A 2D sheet of TaMo3Se8 (Pm) (1 layer thick) was studied in r2SCAN+rVV10, where its formation energy from the elements equals -0.7 eV/atom. A zinc-on-silicon substitution (ZnSi) in Fe2GaSi (P4/mmm) (site fraction 1/8) was studied in DFT (r2SCAN) (remark: doubtful: the cells may be in different spin or electronic states, so their differences needn't come from the stated change), where its length of lattice vector a equals 2.791 Å, its unit-cell parameter c equals 5.708 Å, its mean distance between the dopant and its 8 nearest neighbours equals 2.410 Å and its ΔV/V (per-atom volumes) equals 2.277 %. A cadmium-on-magnesium substitution (CdMg) (8-fold site) in Mg5Au3 (P63/mcm) (site fraction 1/20) was studied in rev-vdW-DF2 (remark: doubtful), where its near-Fermi-level density of states (DOS, window half-width ≈ 0.4 eV) equals 0.328 states/eV per atom. Within DFT (PBEsol), Pb4SnSe4Te (Cm) (remark: doubtful: it relaxed to a cell whose proportions differ from the given one's by over 8%) is found to have a formation energy from the elements of -0.5 eV/atom.